Computed values

| compound | symmetry | case | functional | remark | result |
|---|---|---|---|---|---|
| Hf2V3Rh | R-3m, rhombohedral | - | OFR2 | - | formation energy from the elements -0.37 eV atom⁻¹ |
| HgBe2ZnS2Se2 | Cmm2, orthorhombic | - | HSE06 | - | Be–neighbour distance averaged over the 4 closest atoms 2.217 Å |
| Y6Mg2AlIn3 | I4mm, tetragonal | - | PBEsol | - | formation energy from the elements -0.40 eV atom⁻¹ |
| HgCd3S3Se | R3m | - | PBEsol+D3(BJ) | - | volume 25.1 Å3/atom |
| Pd2CuSn4 | R-3m, rhombohedral | sheared by +3.6% between the [0001] and [1-100] axes | PET-OMAD-S (machine-learned potential) | - | lowest ω_opt(Γ) (< 0 if imaginary) 55.10 cm⁻¹ |
| Ta4Nb5 | P-3m1 | - | PBEsol | - | bulk modulus 195 GPa |
| Ca2Ge4AsP3 | Pm | - | HSE06 | - | DOS within ~0.4 eV of E_F 0.061 states/eV per atom |
| BeCd3Se2Te2 | Pmm2, orthorhombic | - | vdW-DF3-opt2 | - | theoretical VBM–CBM gap 0.53 eV |
| LaScNi2Sn2 | P-3m1, trigonal | - | r²SCAN | - | length of lattice vector a 4.444 Å; cell parameter along the c axis 7.344 Å; theoretical density 7.120 g/cm3; mean nearest-neighbour distance 2.753 Å; shortest center-to-vertex distance in the Sn coordination polyhedron 2.585 Å; maximum distance from Sn to its first-shell neighbors 3.334 Å |
| YScAl2N4 | C2/m, monoclinic | (001) plane strained biaxially by +4.5% | RS-DDH | - | theoretical smallest direct gap 2.376 eV |
| CaHOAt | C2/m, monoclinic | - | HSE03 | - | volume 22.9 Å3/atom |
| Al4GeO8 | C2/m, monoclinic | uniaxial strain ∥ [100]: +2%, transverse dimensions constant | HSE06 | - | theoretical smallest direct gap 5.867 eV |
| Al2BiSbTe4 | P2/m, monoclinic | P = 2 GPa | LDA | - | DOS within ~0.2 eV of E_F 0.435 states/eV per atom |
| Hf2C | Fd-3m, cubic | - | LDA | - | theoretical VBM–CBM gap 0.00 eV |
| CuAl4 | R-3m, rhombohedral | - | HSE06 | - | DOS within ~0.2 eV of E_F 0.302 states/eV per atom |
| TlMgGaCl6 | P312, trigonal | - | r2SCAN+SOC | - | volume 27.6 Å3/atom |
| Au2AgZn | P4mm, tetragonal | - | HSE06 | doubtful: it includes the strain energy of another functional's geometry | formation energy from the elements -0.10 eV atom⁻¹ |
| YPd2As2 | P-3m1, trigonal | - | PBEsol | - | basal-plane ρλ 13.16 10⁻¹⁶ Ω m²; ρ_0 × λ (∥ c) 14.18 10⁻¹⁶ Ω m²; isotropic Poisson ratio (VRH) 0.348; polycrystalline P-wave velocity 4.549 km/s; v_t (polycrystal) 2.197 km/s; Debye temperature from elastic constants 275.2 K |
| TiPtCu | P4/nmm, tetragonal | - | HSE06 | - | theoretical VBM–CBM gap 0.00 eV |
| Rh2FeAl | P4/mmm, tetragonal | - | MACE-MPA-0 (machine-learned potential) | without LO-TO splitting | top zone-centre optical mode 293 cm⁻¹ |
| Sr2CaGaN3 | P4/mmm, tetragonal | sheared by +1.8% between the [110] and [001] axes | PBEsol | - | lowest ω_opt(Γ) (< 0 if imaginary) 61.51 cm⁻¹ |
| CsKScBiSe4 | P2/m, monoclinic | - | PBEsol | - | directional harmonic mean hole mass ⟨1/m_h*⟩⁻¹ 0.711 m_e; G_Hill 22.52 GPa; isotropic Young's modulus in the Voigt–Reuss–Hill (VRH) scheme 56.67 GPa; isotropic Poisson ratio (VRH) 0.259; polycrystalline P-wave velocity 3.619 km/s |
| delafossite CuAlO2 | R-3m | +2% uniaxial strain along [0001] | HSE06+BSE | - | binding energy of the lowest Q = 0 exciton 0.731 eV; lowest bright exciton energy 3.587 eV; n(589 nm) with excitonic effects 2.474 |
| LiCu2PSe4 | I-42m, tetragonal | - | r²SCAN | doubtful | electron effective mass 0.87 m_e |